First-principles data

1. 8-formula-unit perovskite SrZrO3 cell containing 2 Bi in place of Sr and 1 vacant Sr site, lowest arrangement found, stress-free, space group Pm, pseudocubic axes a ≤ b ≤ c: r2SCAN+rVV10 (remark: not checked against measurements; includes local shifts around the defects) avg. Zr polar shift ∥ a 0.000 Å, average Zr polar off-centering along b 0.024 Å, site-averaged Zr polar displacement δ_c 0.047 Å
2. Ruddlesden-Popper Ca5Zr4O13, stress-free, space group Cmc21, the ideal Ruddlesden-Popper cell's axes a ≤ b: r2SCAN+rVV10 (remark: not checked against measurements) avg. Zr polar shift ∥ a 0.022 Å, average Zr polar off-centering along b 0.022 Å, site-averaged Zr polar displacement δ_c 0.000 Å, ionic polarisation using formal charges 8.4 μC/cm2
3. perovskite BaZrO3 with 1 N for O and 1 F for O in 8 formula units, lowest arrangement found, stress-free, space group Pmm2, pseudocubic axes a ≤ b ≤ c: LDA (remark: not checked against measurements; its symmetry isn't settled; includes local shifts around the defects) avg. Zr polar shift ∥ a 0.006 Å, average Zr polar off-centering along b 0.000 Å, site-averaged Zr polar displacement δ_c 0.000 Å, ionic polarisation using formal charges 0.9 μC/cm2
4. Si-doped BaZrO3 perovskite (1 Si replacing Zr per 8 f.u.), stress-free, space group P1, pseudocubic axes a ≤ b ≤ c: LDA (remark: not checked against measurements; functionals disagree on how polar it is; includes local shifts around the defects) avg. Zr polar shift ∥ a 0.003 Å, average Zr polar off-centering along b 0.000 Å, site-averaged Zr polar displacement δ_c 0.002 Å, ionic polarisation using formal charges 0.5 μC/cm2
5. 8-formula-unit perovskite SrZrO3 cell containing 2 Y in place of Sr and 1 vacant Sr site, lowest arrangement found, stress-free, space group Pm, pseudocubic axes a ≤ b ≤ c: r2SCAN+rVV10 (remark: not checked against measurements; includes local shifts around the defects) avg. Zr polar shift ∥ a 0.037 Å, average Zr polar off-centering along b 0.000 Å, site-averaged Zr polar displacement δ_c 0.043 Å, ionic polarisation using formal charges 12.9 μC/cm2